Relaxed structures from a DFT study of these cases:
- C on Ga's site with added H near the interface of SiO2 on the polar faces of GaN
- C on Ga's site near the interface of SiO2 on the polar faces of GaN

They can include metastable forms and reference structures, such as a clean host or a free molecule. Learned potentials proposed many of the starting structures, and made any amorphous part.

A periodic cell (CGa78H7N75O73Si33, charge +3, net moment 1 μB), relaxed in HSE06:
267
Lattice="11.4786 0 0 -0.4415 11.4701 0 0.483 -0.349 25.1699" pbc="T T T"
N 2.308 8.862 0.436
N 8.471 7.214 0.507
N 4.605 11.133 0.604
N 9.392 4.195 0.714
N 3.227 5.747 0.714
N 0.128 6.494 0.713
N 5.419 8.025 0.684
N 6.257 4.893 0.751
N 10.718 9.578 0.829
N 1.898 0.472 0.861
N 10.324 1.202 0.913
N 7.203 1.943 0.906
N 1.022 3.479 0.855
N 7.733 10.374 0.858
N 4.118 2.739 0.974
Ga 8.022 5.445 1.23
Ga 1.887 7.077 1.233
Ga 10.267 7.749 1.219
Ga 4.075 9.369 1.169
Ga 3.727 0.899 1.324
Ga 11.137 4.754 1.336
Ga 5.001 6.212 1.331
Ga 7.212 8.567 1.274
Ga 1.037 10.103 1.295
Ga 6.765 0.131 1.359
Ga 8.986 2.44 1.418
Ga 2.771 4.011 1.421
Ga 0.572 1.716 1.488
Ga 5.886 3.2 1.514
Ga 9.468 10.906 1.481
N 1.9 7.059 3.249
N 10.263 7.795 3.235
N 4.085 9.344 3.202
N 3.682 0.911 3.337
N 11.163 4.737 3.314
N 8.069 5.512 3.26
N 4.983 6.266 3.296
N 7.197 8.562 3.253
N 1.024 10.086 3.281
N 6.756 0.146 3.35
N 0.588 1.691 3.426
N 8.956 2.445 3.392
N 5.871 3.209 3.447
N 2.775 3.991 3.375
N 9.425 10.859 3.425
Ga 5.413 8.07 3.799
Ga 1.916 0.391 3.944
Ga 9.396 4.244 3.912
Ga 6.318 5.013 3.924
Ga 3.211 5.784 3.909
Ga 0.12 6.536 3.871
Ga 8.517 7.291 3.861
Ga 2.345 8.83 3.886
Ga 10.75 9.555 3.926
Ga 7.641 10.342 3.924
Ga 4.547 11.103 3.915
Ga 10.296 1.183 4.007
Ga 7.196 1.924 3.995
Ga 4.087 2.693 3.987
Ga 1.008 3.484 3.979
N 5.421 8.067 5.795
N 1.904 0.387 5.92
N 1.014 3.47 5.929
N 9.394 4.249 5.886
N 6.316 5.043 5.926
N 3.234 5.78 5.902
N 0.114 6.536 5.876
N 8.5 7.33 5.871
N 2.354 8.833 5.893
N 10.754 9.567 5.905
N 7.626 10.342 5.93
N 4.554 11.098 5.927
N 10.288 1.169 5.979
N 7.167 1.952 5.96
N 4.089 2.704 5.97
Ga 8.108 5.55 6.414
Ga 4.988 6.319 6.426
Ga 7.15 8.569 6.415
Ga 4.123 9.312 6.417
Ga 6.756 0.164 6.545
Ga 3.654 0.896 6.541
Ga 0.603 1.678 6.549
Ga 8.948 2.462 6.516
Ga 5.853 3.256 6.538
Ga 2.76 4.002 6.543
Ga 11.166 4.735 6.503
Ga 1.888 7.046 6.471
Ga 10.266 7.811 6.516
Ga 9.417 10.823 6.525
Ga 1.021 10.093 6.559
H 7.439 4.654 8.252
N 1.875 7.05 8.41
N 6.765 0.186 8.515
N 3.684 0.843 8.508
N 0.622 1.656 8.521
N 8.921 2.458 8.458
N 5.846 3.394 8.533
N 2.769 4.052 8.501
N 11.172 4.706 8.459
N 8.072 5.435 8.473
N 10.12 7.776 8.489
N 9.385 10.755 8.491
N 5.068 6.701 8.582
C 5.423 8.068 8.643
N 6.776 8.439 8.569
N 4.423 9.037 8.562
N 1.053 10.051 8.55
Ga 10.265 1.147 8.996
Ga 0.09 6.52 8.991
Ga 7.161 2.01 9.148
Ga 4.06 2.714 9.063
Ga 9.468 4.17 9.149
Ga 2.365 8.738 9.143
Ga 4.611 11.095 9.141
Ga 1.918 0.375 9.231
Ga 1.003 3.454 9.19
Ga 3.141 5.846 9.189
Ga 8.355 7.284 9.203
Ga 10.731 9.514 9.207
Ga 7.604 10.367 9.177
Ga 6.009 5.14 9.439
N 10.224 1.175 10.868
N 3.988 2.746 10.94
N 0.214 6.523 10.85
N 7.113 1.958 11.084
N 9.353 4.211 11.063
N 3.256 5.78 11.091
N 8.453 7.262 11.14
N 2.398 8.795 11.058
N 7.722 10.335 11.1
N 4.534 11.126 11.093
N 0.895 3.429 11.214
N 10.776 9.469 11.236
N 1.925 0.398 11.274
N 6.17 4.978 11.338
Ga 11.106 4.85 11.629
Ga 4.086 9.375 11.617
Ga 6.801 0.155 11.718
Ga 3.738 1.039 11.747
Ga 0.421 1.559 11.709
Ga 8.925 2.409 11.661
Ga 10.327 7.581 11.668
Ga 9.535 10.906 11.674
Ga 5.702 3.084 11.778
Ga 2.715 3.989 11.784
Ga 8.018 5.441 11.795
Ga 1.883 7.005 11.774
N 5.449 8.067 11.803
Ga 1.082 10.029 11.907
Ga 7.324 8.634 11.995
Ga 4.85 6.209 12.165
O 10.578 6.09 13.029
O 10.948 0.336 13.157
O 4.871 2.026 13.205
H 2.807 4.014 13.31
H 1.701 6.912 13.287
O 8.928 1.982 13.404
O 6.188 11.19 13.418
O 8.179 5.31 13.564
O 1.573 9.74 13.604
O 7.551 8.947 13.754
O 4.78 6.295 13.95
Si 9.825 0.948 14.253
Si 9.597 5.59 14.266
Si 7.1 10.353 14.453
Si 4.947 2.42 14.832
O 8.491 11.166 14.752
O 6.053 3.62 14.873
O 10.187 4.249 14.904
O 3.124 8.044 14.948
Si 2.389 9.483 14.968
O 3.574 10.599 14.969
O 3.493 2.917 15.309
Si 3.877 6.651 15.258
O 9.609 6.817 15.301
O 10.597 1.699 15.436
O 2.762 5.473 15.401
O 5.423 1.179 15.721
O 0.982 3.484 15.716
O 6.111 10.239 15.73
Si 10.892 3.216 15.94
Si 2.484 3.992 15.993
O 7.347 5.84 16.022
Si 4.738 11.067 16.006
Si 6.758 4.315 16.177
O 1.479 9.607 16.268
Si 8.496 6.929 16.467
O 4.73 6.791 16.648
O 7.89 3.303 16.706
O 8.169 8.503 16.679
O 10.47 9.85 16.86
O 5.595 4.437 17.293
O 10.325 3.359 17.453
Si 0.467 9.591 17.51
Si 9.004 9.627 17.517
O 4.221 10.819 17.505
O 2.655 4.042 17.567
O 8.088 10.945 17.694
Si 5.252 5.899 17.929
O 9.092 6.435 17.878
Si 8.804 3.189 18.053
O 0.541 8.161 18.282
O 0.874 10.791 18.531
O 6.595 6.387 18.726
O 8.574 1.796 18.807
Si 4.868 -0.172 19.044
Si 7.998 0.302 19
Si 2.725 4.825 18.966
O 4.062 5.745 18.996
O 9.371 9.177 19.03
O 8.35 4.331 19.112
Si 8.132 5.937 19.089
O 6.409 0.277 19.152
O 1.443 5.787 19.174
O 3.98 1.159 19.314
Si 0.995 7.288 19.574
O 2.826 3.632 20.021
O 4.019 10.043 20.009
Si 1.172 -0.168 20.07
O 2.285 8.01 20.226
O 1.631 1.36 20.322
Si 3.095 2.078 20.323
O 8.133 11.067 20.346
Si 9.414 10.092 20.373
O 8.612 6.594 20.472
O 10.677 11.083 20.505
O 11.239 7.148 20.638
Si 2.864 9.349 20.92
O 1.654 10.409 21.042
Si 9.779 7.361 21.287
O 9.455 8.937 21.489
O 3.932 2.192 21.702
O 5.372 0.066 22.323
O 3.244 8.926 22.455
Si 4.836 1.488 22.81
O 9.682 6.76 22.823
O 5.735 8.968 23.416
O 4.944 4.499 23.502
O 1.126 7.654 23.526
O 9.775 2.229 23.647
O 6.04 2.251 23.596
O 11.08 4.583 23.56
O 2.341 5.044 23.565
O 8.382 4.437 23.665
O 6.984 6.567 23.652
Ga 5.625 10.712 23.744
O 7.806 -0.237 23.835
O 1.139 1.201 23.763
O 4.281 6.925 23.812
Si 2.296 8.705 23.759
Ga 6.619 4.009 23.94
Ga 0.776 5.901 23.897
Si 8.541 7.047 23.923
O 8.317 8.635 23.865
O 1.654 10.202 23.891
O 9.93 10.649 23.854
O 3.728 1.014 23.976
Si 9.805 3.771 24.048
Ga 10.87 0.895 24.084
Si 3.789 5.393 24.073
Si 5.747 7.562 24.071
Si 8.461 10.172 24.249
Si 2.329 0.28 24.262
H 1.516 3.069 25.002
H 11.143 9.36 24.983
H 7.654 1.565 25.051
H 4.693 2.411 25.129

A periodic cell (CGa78H7N75O73Si33, charge +3, net moment 1 μB), relaxed in HSE06:
267
Lattice="11.4786 0 0 -0.4415 11.4701 0 0.483 -0.349 25.1699" pbc="T T T"
N 2.3 8.853 0.439
N 8.461 7.203 0.509
N 4.597 11.124 0.604
N 9.38 4.184 0.714
N 6.249 4.881 0.749
N 3.219 5.737 0.716
N 0.116 6.484 0.721
N 5.413 8.015 0.686
N 10.707 9.567 0.834
N 1.889 0.464 0.86
N 10.313 1.192 0.919
N 7.196 1.932 0.912
N 1.008 3.47 0.856
N 7.725 10.361 0.862
N 4.11 2.728 0.972
Ga 8.013 5.435 1.238
Ga 1.877 7.068 1.23
Ga 10.251 7.739 1.228
Ga 4.069 9.36 1.166
Ga 3.718 0.889 1.323
Ga 11.121 4.741 1.341
Ga 4.997 6.201 1.33
Ga 7.207 8.553 1.284
Ga 1.026 10.095 1.292
Ga 6.758 0.119 1.362
Ga 8.978 2.433 1.428
Ga 2.76 3.997 1.415
Ga 0.562 1.705 1.492
Ga 5.877 3.19 1.516
Ga 9.458 10.896 1.487
N 10.244 7.784 3.246
N 4.081 9.334 3.198
N 3.673 0.9 3.336
N 11.142 4.721 3.321
N 8.057 5.5 3.258
N 4.982 6.255 3.294
N 1.889 7.048 3.253
N 7.196 8.546 3.263
N 1.013 10.078 3.281
N 6.751 0.129 3.351
N 0.58 1.681 3.43
N 8.948 2.438 3.4
N 5.862 3.197 3.448
N 2.761 3.977 3.369
N 9.418 10.849 3.431
Ga 5.409 8.061 3.798
Ga 1.909 0.383 3.945
Ga 9.37 4.24 3.94
Ga 6.316 5 3.938
Ga 3.212 5.767 3.883
Ga 0.099 6.521 3.858
Ga 8.502 7.263 3.896
Ga 2.34 8.827 3.869
Ga 10.741 9.544 3.932
Ga 7.636 10.326 3.932
Ga 4.541 11.095 3.914
Ga 10.287 1.174 4.014
Ga 7.188 1.91 3.994
Ga 4.078 2.682 3.986
Ga 0.995 3.476 3.98
N 5.416 8.062 5.792
N 1.899 0.379 5.925
N 1 3.466 5.933
N 9.357 4.248 5.911
N 6.293 5.023 5.929
N 3.238 5.762 5.883
N 0.097 6.519 5.867
N 8.483 7.284 5.906
N 2.352 8.822 5.88
N 10.755 9.554 5.916
N 7.628 10.324 5.938
N 4.546 11.091 5.928
N 10.283 1.159 5.986
N 7.161 1.93 5.951
N 4.072 2.695 5.966
Ga 1.888 7.011 6.348
Ga 4.988 6.313 6.416
Ga 7.151 8.549 6.425
Ga 4.121 9.307 6.412
Ga 6.755 0.147 6.544
Ga 3.65 0.892 6.546
Ga 8.934 2.453 6.521
Ga 5.847 3.233 6.539
Ga 2.749 3.995 6.535
Ga 11.135 4.72 6.501
Ga 10.247 7.796 6.519
Ga 9.417 10.814 6.536
Ga 0.596 1.671 6.552
Ga 8.05 5.507 6.569
Ga 1.026 10.087 6.555
H 1.189 7.952 8.176
N 1.789 7.133 8.353
N 6.772 0.169 8.513
N 3.678 0.859 8.515
N 0.628 1.659 8.526
N 8.91 2.447 8.457
N 5.824 3.325 8.504
N 2.749 4.12 8.496
N 11.117 4.677 8.459
N 8.016 5.515 8.546
N 10.166 7.8 8.498
N 9.401 10.753 8.505
N 5.05 6.714 8.559
C 5.424 8.069 8.638
N 6.763 8.447 8.572
N 4.42 9.062 8.565
N 1.108 10.025 8.57
Ga 10.261 1.159 9.001
Ga -0.005 6.445 9.036
Ga 7.153 1.996 9.127
Ga 4.053 2.748 9.056
Ga 9.352 4.199 9.128
Ga 1.925 0.39 9.242
Ga 0.981 3.467 9.195
Ga 3.263 5.864 9.194
Ga 8.395 7.271 9.217
Ga 10.752 9.524 9.234
Ga 7.609 10.356 9.186
Ga 4.62 11.131 9.158
Ga 6.284 5.068 9.266
Ga 2.534 8.852 9.25
N 10.23 1.188 10.872
N 3.974 2.774 10.931
N 0.224 6.53 10.866
N 7.113 1.967 11.071
N 9.347 4.224 11.06
N 3.247 5.821 11.075
N 2.443 8.822 11.133
N 7.731 10.351 11.11
N 4.538 11.15 11.107
N 0.894 3.444 11.214
N 6.194 4.987 11.248
N 8.48 7.295 11.164
N 1.933 0.415 11.285
N 10.796 9.484 11.254
Ga 11.092 4.85 11.637
Ga 6.812 0.178 11.726
Ga 0.423 1.574 11.712
Ga 8.922 2.427 11.651
Ga 5.707 3.124 11.729
Ga 10.338 7.595 11.695
Ga 4.133 9.417 11.727
Ga 9.542 10.922 11.678
Ga 3.746 1.073 11.755
Ga 2.71 4.016 11.772
Ga 8.012 5.461 11.783
Ga 1.891 7.018 11.794
N 5.478 8.087 11.819
Ga 1.086 10.058 11.94
Ga 7.35 8.649 12.014
Ga 4.894 6.211 12.09
O 10.586 6.092 13.038
O 10.948 0.35 13.162
O 4.878 2.048 13.185
H 2.809 4.078 13.296
H 1.674 6.916 13.3
O 8.918 1.988 13.394
O 6.163 11.152 13.41
O 8.171 5.337 13.556
O 1.537 9.753 13.641
O 7.572 8.952 13.777
O 4.785 6.284 13.886
Si 9.819 0.965 14.25
Si 9.586 5.602 14.264
Si 7.099 10.355 14.461
Si 4.947 2.434 14.814
O 8.478 11.19 14.751
O 6.058 3.628 14.867
O 10.161 4.256 14.907
O 3.162 8.053 14.893
Si 2.397 9.477 14.974
O 3.572 10.604 14.964
Si 3.903 6.651 15.206
O 3.489 2.93 15.287
O 9.615 6.829 15.299
O 10.595 1.714 15.431
O 2.775 5.486 15.372
O 5.415 1.188 15.703
O 0.974 3.512 15.691
O 6.111 10.252 15.739
Si 10.888 3.231 15.934
Si 2.481 4.01 15.969
O 7.366 5.834 16.024
Si 4.735 11.079 16.002
Si 6.766 4.312 16.173
O 1.514 9.558 16.295
Si 8.506 6.934 16.469
O 4.758 6.79 16.597
O 7.89 3.292 16.706
O 8.177 8.508 16.685
O 10.489 9.841 16.855
O 5.6 4.44 17.287
O 10.327 3.368 17.452
O 2.644 4.06 17.544
Si 0.479 9.573 17.519
Si 9.022 9.63 17.516
O 4.219 10.828 17.5
O 8.114 10.952 17.693
Si 5.259 5.912 17.898
O 9.103 6.441 17.881
Si 8.806 3.191 18.052
O 0.533 8.146 18.293
O 0.887 10.778 18.533
O 6.598 6.399 18.706
O 8.578 1.8 18.812
Si 2.734 4.834 18.947
Si 4.879 -0.18 19.043
Si 8.012 0.302 18.999
O 4.057 5.776 18.954
O 9.39 9.182 19.03
O 6.424 0.258 19.146
O 8.345 4.337 19.105
Si 8.131 5.944 19.083
O 1.447 5.779 19.19
O 3.999 1.153 19.317
Si 0.993 7.279 19.587
O 2.871 3.636 19.994
O 4.027 10.032 20.004
Si 1.185 -0.162 20.066
O 2.276 8.015 20.234
O 1.64 1.371 20.298
Si 3.11 2.081 20.312
O 8.149 11.07 20.346
Si 9.429 10.094 20.375
O 8.603 6.601 20.469
O 10.693 11.084 20.509
O 11.236 7.133 20.648
Si 2.868 9.351 20.922
O 1.675 10.43 21.046
Si 9.774 7.358 21.29
O 9.465 8.937 21.49
O 3.928 2.189 21.702
O 5.366 0.058 22.323
O 3.24 8.922 22.459
Si 4.827 1.479 22.81
O 9.672 6.752 22.823
O 5.727 8.961 23.419
O 4.935 4.488 23.505
O 1.121 7.642 23.529
O 6.03 2.241 23.6
O 9.766 2.219 23.648
O 11.07 4.574 23.564
O 2.332 5.037 23.569
O 8.373 4.426 23.66
O 6.976 6.558 23.653
Ga 5.619 10.705 23.744
O 7.8 -0.246 23.839
O 1.127 1.191 23.764
O 4.274 6.916 23.814
Si 2.288 8.696 23.76
Ga 6.611 3.999 23.942
Ga 0.765 5.891 23.901
Si 8.533 7.037 23.925
O 8.309 8.625 23.863
O 1.642 10.191 23.893
O 9.923 10.638 23.861
O 3.717 1.003 23.973
Si 9.794 3.76 24.049
Ga 10.859 0.886 24.09
Si 3.781 5.385 24.075
Si 5.741 7.554 24.073
Si 2.318 0.271 24.261
Si 8.454 10.161 24.253
H 1.498 3.058 25.003
H 11.129 9.348 24.989
H 7.651 1.555 25.056
H 4.689 2.4 25.127
